Computed values

amorphous SiO2 with 4.1 OH per nm², reaction Ru(tmm)(CO)3 → Ru(tmm)(CO)2* + CO (Ru(tmm)(CO)3 = tricarbonyl(trimethylenemethane)ruthenium) at a full inhibitor layer of octylphosphonic acid (bound by OctPO3H2 + OH* → PC8H18O3* + H2O; 4.1 per nm²), 1.45 nm² cell by optB88-vdW//r²SCAN+rVV10 (remark: not checked against measurements; from a constrained structure, not a true saddle; one patch of a glass that a learned potential made; the slab has a lower form) -> ΔE_TS (vs. separated reactants) 5.76 eV, E_TS − E_IS, with the adsorbed state as initial state (IS) 6.54 eV, ΔE‡ shift of the TS level by the inhibitor (inhibited − uninhibited, best site on each) 5.05 eV
OH-terminated amorphous HfO2 (6.7 OH nm⁻²), reaction O-H* + HfCl4 → O-HfCl3* + HCl at a full inhibitor layer of butyltrihydroxysilane (bound by Si(nBu)(OH)3 + OH* → SiC4H11O3* + H2O; 4.2 per nm²), less one molecule per cell,, 1.19 nm² periodic slab, gas held at 10 Pa by transition-state theory on optB88-vdW//r²SCAN+rVV10 (remark: not checked against measurements; from a constrained structure, not a true saddle; one patch of a glass that a learned potential made; the reference layer relaxed to a lower form; the separated products may be too high; with estimated vibrations) -> log10 of the site-normalized net reaction rate in s⁻¹ at 150 °C, with competing channels neglected -3.7, log10 of the site-normalized net reaction rate in s⁻¹ at 250 °C, with competing channels neglected -0.6, log10 of the site-normalized net reaction rate in s⁻¹ at 350 °C, with competing channels neglected 1.1
clean copper (111) surface, RuO4 adsorbed on a full inhibitor layer of isopropanol (bound by iPrOH → C3H7O* + ½ H2; 3.4 per nm²), 1.48 nm² surface unit cell by transition-state theory on rev-vdW-DF2//r²SCAN+rVV10 (remark: not checked against measurements; the inhibitors move aside, over an unknown barrier; with estimated vibrations) -> activation energy for molecular desorption from the Arrhenius equation at 250 °C 2.57 eV, decadic logarithm of the molecular desorption rate constant in s⁻¹ at 150 °C -13.7, decadic logarithm of the molecular desorption rate constant in s⁻¹ at 250 °C -7.8, decadic logarithm of the molecular desorption rate constant in s⁻¹ at 350 °C -3.8
W(110) + (2×1)-O(3-fold hollow) at θ = 1/2, reaction [C2H6N]* + HfCl4 → Cl* + [C2H6N]HfCl3* at a full inhibitor layer of (dimethylamino)trimethylsilane (bound by SiMe3(NMe2) → SiC3H9* + C2H6N*; 1.2 per nm²), 1.70 nm² periodic slab, gas held at 10 Pa by transition-state theory on r²SCAN+rVV10 (remark: not checked against measurements; a higher saddle may lie on the way; an unconfirmed saddle; other bonds change too; with estimated vibrations) -> Arrhenius activation energy of the reaction from the adsorbed state at 250 °C 1.24 eV, log10(ν / s⁻¹) of the reaction out of the adsorbed state at 250 °C 13.1, log10 k_fwd (k_fwd in s⁻¹, adsorbed reactant) at 250 °C 1.2, common logarithm of the rate coefficient for the reverse process (per second) at 250 °C -0.4, log10 of the forward rate per site in s⁻¹ at 250 °C, ignoring the reverse reaction 1.2
clean TiN(100), reaction Ru(tmm)(CO)3 → Ru(tmm)(CO)2* + CO* (Ru(tmm)(CO)3 = tricarbonyl(trimethylenemethane)ruthenium) at a full inhibitor layer of butylsilane (bound by SiH3(nBu) → SiC4H11* + ½ H2; 5.6 per nm²), 1.78 nm² surface unit cell by r²SCAN+rVV10 (remark: not checked against measurements; from a constrained structure, not a true saddle) -> ΔE_TS (vs. separated reactants) 5.24 eV, ΔE‡ shift of the TS level by the inhibitor (inhibited − uninhibited, best site on each) 6.01 eV
bare Ru(0001), TiBr4 adsorbed on a full inhibitor layer of butanethiol (bound by BuSH → C4H9S* + ½ H2; 5.7 per nm²), 1.57 nm² cell by r²SCAN+rVV10 (remark: not checked against measurements) -> energy change on adsorption of the intact molecule (negative if bound) -0.77 eV
clean molybdenum (110) surface, reaction MoO2Cl2 → MoO2Cl* + Cl* at a full inhibitor layer of (dimethylamino)dimethyl(octyl)silane (bound by SiMe2(nOct)(NMe2) → SiC12H28N* + ½ H2; 2.6 per nm²), 1.54 nm² surface unit cell by rev-vdW-DF2//r²SCAN+rVV10 (remark: not checked against measurements; the inhibitors move aside, over an unknown barrier; the top may be a constrained point on the way into the layer) -> ΔE_TS (vs. separated reactants) 0.67 eV